Compound & System & Theory & Ni restoring force (t = 129.4 fs) [eV/Å] & Ni restoring force (t = 180.05 fs) [eV/Å] \\
\hline
clean NiAl(110) & recoil ejection of Ni from the surface, surface-normal outward recoil, E$_{r}$ = 6.227 eV, Ni with 4 Ni-Ni / 6 Ni-Al bonds to the surface, 0.17 Å below the topmost atom, lateral cell 0.92 nm², 0 K, one trajectory & r²SCAN molecular dynamics & 0.68 & 0.35 \\